First-principles data

1. PbTe2 (space group No. 140), (100)-oriented surface, 6.9 Å film: MS1 work function 4.76 eV
2. CuBiO3 (space group No. 62), (100)-oriented surface, 9.9 Å film: vdW-DF-cx (remark: doubtful: it includes the strain energy of another functional's geometry) surface energy 0.78 J/m²
3. Mg14CuAl (space group No. 187), neutral aluminum-on-magnesium antisite defect (Al_Mg) (next to 12 Mg), 48-atom cell, from the pure elements: r2SCAN+D3(BJ) defect formation energy -0.07 eV
4. ordered Cs0.5Rb0.5HCl2 (space group No. 97): PET-MAD-S 1.6 (machine-learned potential) bulk modulus 14 GPa
5. Hf2ZrW3N6 (space group No. 143): LAK density of states within about 0.4 eV of the Fermi level 0.145 states/eV per atom
6. cubic double perovskite Sr2GaTaO6, phosphorus substituting for oxygen (P_O), 1 in 18: hybrid DFT (HSE06) (remark: doubtful: the cell's symmetry or starting geometry may have kept it from a lower structure) substitution energy 7.37 eV
7. ordered Ba0.5Sr0.5CuGe3 (space group No. 38): DFT (LDA) density of states within about 0.4 eV of the Fermi level 0.238 states/eV per atom
8. TaW (space group No. 227): GAM density of states within about 0.2 eV of the Fermi level 0.758 states/eV per atom, mean Fermi velocity 6.221 10⁵ m/s
9. ordered Sb2Se0.5Te2.5 (space group No. 44): DFT (r2SCAN) lattice constant a 4.370 Å, lattice constant b 6.256 Å, lattice constant c 22.61 Å, density 6.470 g/cm³, mean distance to the nearest neighbour 3.028 Å, shortest distance between two atoms 2.932 Å
10. BaVSnF6 (space group No. 1), neutral missing fluorine atom (Va_F) (site 6 of 6), 27-atom cell: DFT-PBEsol net spin moment of the cell 8 μB, largest spin moment on one atom 2.019 μB
11. Co2B (space group No. 140): PBEsol+DMFT largest lasting moment of a d shell in the paramagnet 0.425 μB, largest instantaneous moment of a d shell 1.483 μB
12. Ti4BiN2S (space group No. 187): r2SCAN+SOC (remark: doubtful: it includes the strain energy of another functional's geometry) energy of formation -1.36 eV per atom
13. URe2 (space group P63/mmc): DFT-PBEsol density of states within about 0.4 eV of the Fermi level 1.737 states/eV per atom
14. V4MnAl (space group No. 123), (110)-oriented surface, 4.2 Å film: DFT-PBEsol density of states within about 0.2 eV of the Fermi level 1.721 states/eV per atom
15. Fr2MgF4 (space group No. 139): hybrid DFT (HSE06) volume 20.0 Å³ per atom
16. La2PdO2 (space group No. 139): DFT-PBEsol (remark: without LO-TO splitting) top optical phonon 453 cm⁻¹
17. GaBNP (space group Pmc21), Ge substituting for B, 1 in 8: hybrid DFT (HSE06) calculated widest gap near the Fermi level 0.920 eV, calculated gap between filled and empty levels 0.000 eV
18. Ca2MgAg3 (space group P-3m1): DFT-PBEsol energy of formation -0.25 eV per atom
19. Rh2ZnGe (space group No. 225), (110)-oriented surface, 6.3 Å film: hybrid DFT (HSE06) density of states within about 0.2 eV of the Fermi level 0.354 states/eV per atom
20. CuAl5 (space group No. 123), gallium substituting for aluminum (Ga_Al) (site 1 of 3), 1 in 20: DFT (r2SCAN) substitution energy 0.15 eV
21. Mg8Ag2In (space group No. 44), tin substituting for indium (Sn_In), 1 in 4: DFT (r2SCAN) lattice constant a 4.731 Å, lattice constant b 14.12 Å, lattice constant c 6.952 Å, mean distance from the doped site to its 9 nearest neighbours 3.006 Å, change in volume per atom 0.120 %
22. PtSi (space group No. 140), (100)-oriented surface, 8.2 Å film: hybrid DFT (HSE06) calculated band gap 0.00 eV [lab value: bulk PtSi (phase not stated): band gap = 0 eV (metallic, no gap)]
23. HfTaB4 (space group No. 191), (11-20)-oriented surface, 7.8 Å film: hybrid DFT (HSE06) work function 4.96 eV
24. D019 MoRh3 (space group P63/mmc): PBEsol+DMFT calculated band gap 0.00 eV